Calculated properties

## amorphous InGaZnO4 with a low mass density of 5.53 g cm⁻³, O atom (bonded to 2 In and 1 Ga; 2.80 Å from the defect) at an O vacancy holding one H (charge -1; as H on metal; the missing O was bonded to 2 In and 1 Ga; nearest metals In at 1.4 Å, In at 2.1 Å, Ga at 2.7 Å, Ga at 3.2 Å and Zn at 3.2 Å)
LAK on r²SCAN geometries results
remark: such values missed their lab check; a learned potential made the glass; it may ionize in a larger cell; metals trap two of the electrons, and in HSE06 such forms are almost never as stable as charge +1
¹⁷O quadrupole coupling C_Q (eQV_zz/h): 3.85 MHz